Computed values

Q: What does harmonic transition-state theory on optB88-vdW//rev-vdW-DF2 give for the reaction CH2C* → CHC* + H* on Rh(100) (remark: the same calculation in rev-vdW-DF2 missed its lab check on barriers)?
A: The log10 kf(200 °C) in s⁻¹ is 8.3, the log10 kf(300 °C) in s⁻¹ is 9.2, the log10 kf(400 °C) in s⁻¹ is 9.8 and the common logarithm of the rate constant of the back reaction in s⁻¹ per site, at 300 °C and unit coverages is 6.9.